Within DFT-PBEsol, the band of the Ge-H stretch of GeH bonded to three Si (one mode per cell) at the reacting site before the step BH3(g) + H* → BH2* + H2(g) (at a surface Ge atom next to Si) on Si(001)-2x1 with a chemisorbed H layer (2.4 nm² cell) is found to have a harmonic vibrational wavenumber ν̃ of 2014 cm^-1.